{"compound": "Ag₅La₂Zn₃", "space_group": "C2", "method": "r2SCAN", "mean Zn–neighbor distance (5 nearest neighbors) [Å]": 2.648, "mean Ag–neighbor distance (5 nearest neighbors) [Å]": 2.694}